crystal	space group	functional	remark	lowest q = 0 optical phonon frequency ν<sub>opt</sub> (minus sign if imaginary) [cm-1]
antimony triiodide (SbI<sub>3</sub>)	P6<sub>3</sub>	rev-vdW-DF2	-	36.36
tin monosulfide (SnS)	P4/nmm	rev-vdW-DF2	doubtful	62.90
NbZrHf<sub>2</sub>O<sub>8</sub>	R3m	SevenNet-0 (machine-learned potential)	-	77.09
TaZrSiGe	Pmm2	PET-OMat-S (machine-learned potential)	-	33.36
Al2AsSb	P-4m2	PBE	-	78.99
MoTa	Cmmm	EAM (force field)	-	120.9
MoRe<sub>2</sub>O<sub>9</sub>	P4/mmm	CHGNet 0.3.0 (machine-learned potential)	-	-123.4
TiLa<sub>2</sub>PbO<sub>6</sub>	R-3	SevenNet-l3i5 (machine-learned potential)	-	62.60